Computed values

## B2 CaCd [Pm3̄m]
r2SCAN meta-GGA results
average Bader volume of Ca: 15.9 Å^3
average Bader volume of Cd: 39.7 Å^3

## Sr₆CrN₅ [P6₃/mcm]
r2SCAN meta-GGA results
average Bader volume of Sr: 19.8 Å^3
average Bader volume of Cr: 21.3 Å^3
average Bader volume of N: 21.8 Å^3

## BaSr3Mg8 [P3m1]
r2SCAN meta-GGA results
average Bader volume of Ba: 33.8 Å^3
average Bader volume of Sr: 25.0 Å^3
average Bader volume of Mg: 34.5 Å^3

## Sc₈GeP₃Se₄ [R3̄m]
r2SCAN meta-GGA results
average Bader volume of Sc: 11.1 Å^3
average Bader volume of Ge: 29.2 Å^3
average Bader volume of P: 27.8 Å^3
average Bader volume of Se: 29.3 Å^3

## CrHf₃Se₆ [R3̄]
r2SCAN meta-GGA results
average Bader volume of Cr: 12.7 Å^3
average Bader volume of Hf: 13.5 Å^3
average Bader volume of Se: 29.7 Å^3

## Ga(SO₄)F [P1̄]
r2SCAN meta-GGA results
average Bader volume of Ga: 6.6 Å^3
average Bader volume of S: 3.3 Å^3
average Bader volume of O: 14.3 Å^3
average Bader volume of F: 13.1 Å^3

## BaSrAuO₃ [C2/m]
r2SCAN meta-GGA results
average Bader volume of Ba: 23.6 Å^3
average Bader volume of Sr: 16.9 Å^3
average Bader volume of Au: 19.5 Å^3
average Bader volume of O: 14.4 Å^3

## CsTlCaCl₆ [P312]
r²SCAN+rVV10 results
average Bader volume of Cs: 39.4 Å^3
average Bader volume of Tl: 17.7 Å^3
average Bader volume of Ca: 13.1 Å^3
average Bader volume of Cl: 34.9 Å^3

## NaYUS₄ [Imma]
r²SCAN+rVV10 results
average Bader volume of Na: 10.4 Å^3
average Bader volume of Y: 14.6 Å^3
average Bader volume of U: 20.0 Å^3
average Bader volume of S: 35.4 Å^3

## CrPd₁₂Sn₃ [P4/mmm]
r2SCAN meta-GGA results
average Bader volume of Cr: 11.0 Å^3
average Bader volume of Pd: 16.2 Å^3
average Bader volume of Sn: 15.4 Å^3

## PdZn2Al [P63/mmc]
r2SCAN meta-GGA results
average Bader volume of Pd: 23.6 Å^3
average Bader volume of Zn: 14.3 Å^3
average Bader volume of Al: 8.9 Å^3

## KPb₂Cl₅ [P2₁/c]
r²SCAN+rVV10 results
average Bader volume of K: 20.9 Å^3
average Bader volume of Pb: 23.0 Å^3
average Bader volume of Cl: 29.7 Å^3

## SrAuZnGe2 [I-4m2]
r2SCAN meta-GGA results
average Bader volume of Sr: 18.7 Å^3
average Bader volume of Au: 24.9 Å^3
average Bader volume of Zn: 16.0 Å^3
average Bader volume of Ge: 22.0 Å^3

## AgGe₂AsSe₆ [C2/c]
r²SCAN+rVV10 results
average Bader volume of Ag: 20.1 Å^3
average Bader volume of Ge: 15.9 Å^3
average Bader volume of As: 22.3 Å^3
average Bader volume of Se: 29.5 Å^3

## TlBi₂ScO₆ [R3]
r2SCAN meta-GGA results
average Bader volume of Tl: 16.0 Å^3
average Bader volume of Bi: 19.2 Å^3
average Bader volume of Sc: 8.7 Å^3
average Bader volume of O: 13.9 Å^3

## RbNdO₂ [R3̄m]
r2SCAN meta-GGA results
average Bader volume of Rb: 24.5 Å^3
average Bader volume of Nd: 17.4 Å^3
average Bader volume of O: 16.8 Å^3

## Tb₄PdGa₁₂ [Im3̄m]
r2SCAN meta-GGA results
average Bader volume of Tb: 17.1 Å^3
average Bader volume of Pd: 20.7 Å^3
average Bader volume of Ga: 18.9 Å^3

## Ti₈MnSn₂ [Immm]
r2SCAN meta-GGA results
average Bader volume of Ti: 13.8 Å^3
average Bader volume of Mn: 21.7 Å^3
average Bader volume of Sn: 29.9 Å^3

## LaIrGe2 [Cmcm]
r2SCAN meta-GGA results
average Bader volume of La: 21.9 Å^3
average Bader volume of Ir: 22.9 Å^3
average Bader volume of Ge: 19.3 Å^3

## C₁₅H₉NO₃ [P1̄]
r²SCAN+rVV10 results
average Bader volume of C: 9.2 Å^3
average Bader volume of H: 6.2 Å^3
average Bader volume of O: 17.3 Å^3
average Bader volume of N: 11.2 Å^3

## FrVI₃ [P6₃/mmc]
r²SCAN+U+rVV10 results
average Bader volume of Fr: 44.2 Å^3
average Bader volume of V: 13.1 Å^3
average Bader volume of I: 46.2 Å^3

## SrBeTh₂N₄ [Cmcm]
r2SCAN meta-GGA results
average Bader volume of Sr: 18.5 Å^3
average Bader volume of Be: 2.0 Å^3
average Bader volume of Th: 18.8 Å^3
average Bader volume of N: 17.7 Å^3

## Sr₂IrSn₂ [C2/m]
r2SCAN meta-GGA results
average Bader volume of Sr: 20.9 Å^3
average Bader volume of Ir: 31.6 Å^3
average Bader volume of Sn: 34.9 Å^3

## YGe3 [Cmcm]
r2SCAN meta-GGA results
average Bader volume of Y: 15.5 Å^3
average Bader volume of Ge: 22.4 Å^3